1. Cs2Rb3AgO2Te (space group No. 25): r²SCAN+D4 highest zone-centre vibration of the computed cell 526.6 cm⁻¹, energy of mixing from Cs5AgO2Te and Rb5AgO2Te in the P4/mmm structure 5.044 meV/atom